DFT results

Calculations on La on Hf's site next to Y on Hf's site in monoclinic HfO2 [P21/c] (charge -1, spin 1/2, about C1 symmetry, nucleus: Hf with 7 O at 2.01 to 2.33 Å, 2.06 Å from the atom with the most spin) with HSE06 hybrid DFT (remark: this charge is never the stable one; the isotropic part lacks core polarization) yield a ¹⁷⁷Hf HFC principal value A_ii (lowest in magnitude) of -23.3 MHz, a ¹⁷⁷Hf principal hyperfine coupling constant (middle by magnitude) of -25.2 MHz and a largest-magnitude principal value of the ¹⁷⁷Hf hyperfine tensor of -27.5 MHz.